Simulation summary

gaseous ZrPh(OMe)3⁻, doublet, anion of: trimethoxo(phenyl)zirconium by ωB97X-D3(BJ) (remark: the ion is at best metastable) -> Hirshfeld charge on the Zr atom 0.55 e, Hirshfeld charge on the phenyl ligand -0.49 e, Hirshfeld charge on each methoxo ligand -0.35 e, Hirshfeld spin population on the Zr atom 0.79, Hirshfeld spin population on the phenyl ligand 0.08, Hirshfeld spin population on each methoxo ligand 0.04
Si vacancy with added 3 H near the interface of nitrided SiO2 on 4H-SiC(11-20), site 2.2 Å into 4H-SiC from slab interface 1 by HSE06 hybrid DFT (remark: one site in one model; the defect moves or rebonds away from this site; includes a wider rearrangement of the stack; not checked against measurements) -> passivation reaction energy (negative if exothermic) exchanging atoms with H2 molecules (Fermi level at mid-gap of 4H-SiC) -4.86 eV
Os in P63/mmc, hexagonal, unsupported (0001) film with a thickness of 0.65 nm, made, 3 atomic layers thick, top surface covered by an ordered nitrogen overlayer at 7.7 atoms nm⁻² by r2SCAN meta-GGA -> relaxed interlayer spacing (layers 1 and 2 from the top) 2.139 Å, relaxed interlayer spacing (layers 2 and 3 from the top) 2.100 Å
ZrHfO4 in Pc, monoclinic, hydrogen–fluorine defect pair (H_i–F_O), O position, neighbour shell 1 Hf + 2 Zr averaging 2.11 Å, spin moment 1 μB at q = +1, 0 μB at q = 0, metastable at q = +1 by DD-r2SCAN (remark: one charge is never the lowest (negative U); such values missed their lab check) -> emission width at 0 K (electron capture at charge +1) 0.63 eV